rhombohedral MgMnPd2 (R-3m) was studied in HSE12s, where its magnetic moment equals 0.0 μB per atom.
La4Y2Ge3Se3 (Cm) was studied in r2SCAN+D3(BJ)+SOC (remark: doubtful: it includes the strain energy of another functional's geometry), where its ΔE relative to the C2/m configuration equals -4.009 meV atom⁻¹.
Cu2HgZrS2Te2 (C2) (-2.25% uniaxial strain along [001]) was studied in hybrid DFT (HSE06), where its average volume per atom equals 26 A^3/atom.
Within PBEsol+DMFT, A15 V3Ir is found to have a largest paramagnetic-state d-shell local moment at long times of 0.140 μ_B, a max. instantaneous d moment of 1.853 μ_B and a m*/m_band of 1.227.